Computed values

Within r²SCAN, a ruthenium substitutional on silicon in 4H-SiC (2b site, CN = 4 (C), d_avg = 1.89 Å) (remark: the spin is unsure) is found to have a Ru site-projected magnetic moment inside the PAW augmentation sphere, defect charge -1 of 0.43 μ_B. Ruthenium at an interstitial site in rhombohedral AlF3 was studied in r²SCAN (remark: the spin is unsure; a lower state may be missing), where its Ru site-projected magnetic moment inside the PAW augmentation sphere, defect charge -1 equals 0.94 μ_B. Ru on Al's site in alpha-Al2O3 [R-3c] was studied in r²SCAN (remark: the spin is unsure), where its Ru site-projected magnetic moment inside the PAW augmentation sphere, defect charge +1 equals 1.58 μ_B and its Ru site-projected magnetic moment inside the PAW augmentation sphere, defect charge 0 equals 0.86 μ_B.